Crystal  Space group  Functional  Result
orthorhombic V3Fe2Pt3  Immm  r2SCAN  V–Fe nearest-neighbor distance 2.55 Å; Fe–Pt nearest-neighbor distance 2.63 Å; V–Pt nearest-neighbor distance 2.69 Å; shortest Pt–Pt bond length 2.73 Å
triclinic FePd8Au3  P-1  r2SCAN  shortest Pd–Pd bond length 2.69 Å; Fe–Pd nearest-neighbor distance 2.72 Å; Pd–Au nearest-neighbor distance 2.75 Å
orthorhombic La5Ni2Ga3  Cmcm  r2SCAN  Ni–Ga nearest-neighbor distance 2.47 Å; La–Ni nearest-neighbor distance 2.69 Å; La–Ga nearest-neighbor distance 3.17 Å
rhombohedral K8Au6O  R-3  r2SCAN  K–O nearest-neighbor distance 2.62 Å; shortest Au–Au bond length 2.95 Å; K–Au nearest-neighbor distance 3.22 Å
Cr4Rh3Pt  Pmma  r2SCAN  Cr–Rh nearest-neighbor distance 2.65 Å; Cr–Pt nearest-neighbor distance 2.67 Å
tetragonal Ni5GaAl2  I4/mmm  r2SCAN  Ni–Al nearest-neighbor distance 2.42 Å; Ni–Ga nearest-neighbor distance 2.46 Å; shortest Ni–Ni bond length 2.46 Å
orthorhombic La2CoSn4  Amm2  r2SCAN  Co–Sn nearest-neighbor distance 2.54 Å; shortest Sn–Sn bond length 2.93 Å; La–Sn nearest-neighbor distance 3.35 Å
monoclinic Pd4Sn3Si  Pm  r2SCAN  Pd–Si nearest-neighbor distance 2.42 Å; Pd–Sn nearest-neighbor distance 2.65 Å